| Crystal | Symmetry | Functional | Heat of formation [eV atom⁻¹] |
|---|---|---|---|
| ordered RbBa0.5Sr0.5Sb | P-4m2 | r2SCAN | -0.9 |